{"compound": "C segregant at the N-terminated Ir(111)/TiN(111) coincidence interface", "system": "interfacial solute density of one atom per 1.02 nm², 16:13 surface cells in coincidence at 13.9°, TiN side strained by 0.8% and 0.8%", "method": "RPBE", "remark": "not checked against measurements; an idealized interface, with no sites tried inside the TiN", "segregation energy at the most stable site, relative to an interstitial site in bulk Ir (negative = favorable segregation) [eV]": -1.95}